Calculated properties

r2SCAN predicts that C substituting for Si at the coherent interface of C54 TiSi2(001) with O-terminated α-quartz SiO2(0001) (most stable site, one solute atom per 0.59 nm², matched at 1:1 surface cells, rotated by 0.1°, SiO2 strained by -2.9% and -3.4%, with a the shortest axis and c the longest) (remark: an idealized interface, with no sites tried inside the SiO2) has a shortest C-Si distance from the solute of 1.82 Å, a shortest C-Ti distance from the solute of 2.02 Å, a Bader charge of the C solute of -2.19 e and a Voronoi volume of the C solute of 11.0 Å³.
r2SCAN gives interstitial C at the metastable form of the coincidence interface of C54 TiSi2(001) with N-terminated TiN(111) (most stable site, one solute atom per 1.38 nm², matched at 7:19 surface cells, rotated by 4.2°, TiN strained by -3.1% and -3.6%, with a the shortest axis and c the longest) (remark: an idealized interface, with no sites tried inside the TiN; the clean interface may be only metastable) a shortest C-Si distance from the solute of 1.82 Å, a shortest C-Ti distance from the solute of 2.37 Å, a Bader charge of the C solute of -2.63 e and a Voronoi volume of the C solute of 10.6 Å³.
r2SCAN predicts that C occupying an interstitial site at the coincidence-site-lattice (CSL) interface of tetragonal MoSi2(110) and WC-structured TaN(0001) with Ta termination (most stable site, one solute atom per 0.71 nm², matched at 4:9 surface cells, rotated by 0.1°, TaN strained by 2.8% and 2.5%) (remark: an idealized interface, with no sites tried inside the TaN) has a shortest C-Si distance from the solute of 1.94 Å, a shortest C-Ta distance from the solute of 2.04 Å, a shortest C-Mo distance from the solute of 2.09 Å, a Bader charge of the C solute of -2.00 e and a Voronoi volume of the C solute of 10.1 Å³.
r2SCAN gives interstitial C at the Si-terminated NiSi2(111)/Ta-terminated WC-type TaN(0001) coincidence interface (most stable site, one solute atom per 0.88 nm², matched at 7:12 surface cells, rotated by 10.9°, TaN strained by -1% and -1%) (remark: an idealized interface, with no sites tried inside the TaN) a shortest C-Si distance from the solute of 1.79 Å, a shortest C-Ni distance from the solute of 1.98 Å, a shortest C-Ta distance from the solute of 2.05 Å, a Bader charge of the C solute of -2.00 e and a Voronoi volume of the C solute of 10.3 Å³.
r2SCAN predicts that interstitial C at the coincidence interface of Si-terminated CoSi2(111) with bcc Ta(110) (most stable site, one solute atom per 1.22 nm², matched at 5:8 surface cells, rotated by 24.7°, Ta strained by 0.5% and -1.5%) (remark: an idealized interface, with no sites tried inside the Ta) has a shortest C-Si distance from the solute of 2.01 Å, a shortest C-Ta distance from the solute of 2.04 Å, a Bader charge of the C solute of -2.21 e and a Voronoi volume of the C solute of 9.7 Å³.
r2SCAN gives interstitial C at the metastable form of the coincidence interface of Si-terminated NiSi2(111) with O-terminated α-quartz SiO2(0001) (most stable site, one solute atom per 0.88 nm², matched at 7:4 surface cells, rotated by 19.1°, SiO2 strained by 2.4% and 2.4%) (remark: an idealized interface, with no sites tried inside the SiO2; the partner has distorted; the clean interface may be only metastable) a shortest C-Si distance from the solute of 1.82 Å, a shortest C-Ni distance from the solute of 2.11 Å, a Bader charge of the C solute of -2.32 e and a Voronoi volume of the C solute of 14.0 Å³.
r2SCAN predicts that C substituting for Si at the (011) twin boundary in C54 TiSi2 (most stable site, one solute atom per 1.13 nm², with a the shortest axis and c the longest) has a shortest C-Si distance from the solute of 1.92 Å, a shortest C-Ti distance from the solute of 2.41 Å, a Bader charge of the C solute of -1.86 e and a Voronoi volume of the C solute of 12.6 Å³.
r2SCAN predicts that interstitial C at the coincidence interface of tetragonal MoSi2(110) with TiN(001) (most stable site, one solute atom per 1.06 nm², matched at 6:12 surface cells, rotated by 1.7°, TiN strained by 2.7% and -3.8%) (remark: an idealized interface, with no sites tried inside the TiN) has a shortest C-Si distance from the solute of 1.76 Å, a shortest C-Ti distance from the solute of 2.05 Å, a shortest C-Mo distance from the solute of 2.36 Å, a Bader charge of the C solute of -2.35 e and a Voronoi volume of the C solute of 10.0 Å³.
r2SCAN+rVV10 predicts that interstitial C at the coincidence interface of C54 TiSi2(001) with two sheets of graphene (most stable site, one solute atom per 0.59 nm², matched at 1:4 surface cells, rotated by 0.1°, graphene strained by -2.8% and -3.4%, with a the shortest axis and c the longest) (remark: an idealized interface, with no sites tried inside the graphene) has a shortest C-Si distance from the solute of 1.80 Å, a shortest C-Ti distance from the solute of 2.12 Å, a Bader charge of the C solute of -2.53 e, a Hirshfeld magnetic moment of the C solute of 0.00 μB and a Voronoi volume of the C solute of 11.0 Å³.
r2SCAN gives C replacing Si at the Σ11 (113)[1-10] STGB in fluorite-structure CoSi2 (most stable site, one solute atom per 0.94 nm²) a shortest C-Si distance from the solute of 1.88 Å, a shortest C-Co distance from the solute of 2.13 Å, a Bader charge of the C solute of -2.03 e and a Voronoi volume of the C solute of 10.4 Å³.